TaMoB2 [C2] was studied in PBEsol, where its cell volume per atom equals 10.6 Å3/atom. Within HSE06, LaThN2I [P21/m] (at 2 GPa) is found to have a maximum distance from La to its first-shell neighbors of 2.487 Å and a ΔV/V of -4.074 %. Within vdW-DF3-opt2, tetragonal RuO4 [I-42m] (at 6 GPa) (remark: without LO-TO splitting) is found to have a highest optical phonon frequency at Γ of 944 1/cm. Within WC, tetragonal CaLuZn [I4mm] is found to have a (ρλ)_ab of 17.87 10⁻¹⁶ Ω m² and a ρλ product along [001] of 17.43 10⁻¹⁶ Ω m². Within r2SCAN, MgCuP [P63mc] (remark: without LO-TO splitting) is found to have a highest optical phonon frequency at Γ of 323 1/cm. Within MN12-L, monoclinic MgSiO3 [C2/m] is found to have a hole conductivity effective mass (directional harmonic mean) of 2.673 mₑ. Within r2SCAN, CaAuAgIn [F-43m] is found to have an a of 6.981 Å, a mass per unit volume of 8.975 g/cc and a mean nearest-neighbor separation of 3.023 Å. monoclinic La2YFe2RuSi6 [C2/m] was studied in LDA (remark: doubtful: it includes the strain energy of another functional's geometry), where its enthalpy of mixing ΔH_mix from the C2/m end members La2YFe3Si6 and La2YRu3Si6 equals 0.875 meV atom⁻¹.